## single As vacancy near where HfO₂ meets the In-terminated (001) face of InAs, interface 1, upper (001) surface of InAs, cation-terminated, adjoining HfO₂: site 1.9 Å within InAs, bonded to 4 In
HISS results
remark: one site in one model; one charge is only metastable; not converged with the cell's size; the same calculation in HSE06 missed its lab check
ε(+1/0) − E_VBM, InAs: 0.96 eV

## single O vacancy near where Al₂O₃ meets the In-terminated (001) face of InAs, cation-terminated InAs(001)/Al₂O₃, lower face, interface 2, 0.2 Å inside the InAs, 1 Al + 2 In site coordination
TASK results
remark: one site in one model; one charge is only metastable; includes a wider rearrangement of the stack; not converged with the cell's size; an unsure charge correction; the same calculation in HSE06 missed its lab check
ε(+2/0) − E_VBM, InAs: 1.07 eV